Calculations on ScZrCN in P4/mmm with r2SCAN yield a formation enthalpy of -1.54 eV per atom.

With r2SCAN, we obtain for Ca2BN2 in R-3m a formation enthalpy of -1.15 eV per atom.

With r2SCAN, we obtain for TlBa2Sr2V3O12 in I4_1/acd a formation enthalpy of -2.89 eV per atom.

With r2SCAN, we obtain for YCrO4 in I4_1/a a formation enthalpy of -2.83 eV per atom.

Calculations on MgSiN2 in Pna2_1 with r2SCAN yield a formation enthalpy of -1.35 eV per atom.

Calculations on CaLaRu in P4/mmm with r2SCAN yield a formation enthalpy of -0.02 eV per atom.

Calculations on In2Ga2GeSiAs4 in Imm2 with r²SCAN+rVV10 yield a formation enthalpy of -0.27 eV per atom.

Calculations on LuScPd4SnGe in P4/mmm with r2SCAN yield a formation enthalpy of -0.83 eV per atom.

With r2SCAN, we obtain for Sr2B3C12PN3 in P321 a formation enthalpy of -0.58 eV per atom.

Calculations on SrRu2H6 in Pnma with HSE06 yield a formation enthalpy of -0.41 eV per atom.

With r²SCAN+U, we obtain for MoO3 in P6_3/m a formation enthalpy of -1.85 eV per atom. Experimentally, MoO3 (molybdite, Pnma) has a formation enthalpy of -745.2 kJ/mol (298 K).

With r²SCANh, we obtain for Mg2Ga2(CN2)5 in P-1 a formation enthalpy of -0.32 eV per atom.

Calculations on Cs8Ta6O19 in I4/m with r2SCAN yield a formation enthalpy of -2.77 eV per atom.

Calculations on UB12 in Fm-3m with r2SCAN yield a formation enthalpy of -0.28 eV per atom. Experiment gives it a formation enthalpy of -433.2 kJ/mol (298 K).

Calculations on ScAl3C3 in P6_3/mmc with r²SCAN+rVV10 yield a formation enthalpy of -0.50 eV per atom.

Calculations on KNaMo2O4 in C2/m with r²SCAN+U yield a formation enthalpy of -1.92 eV per atom.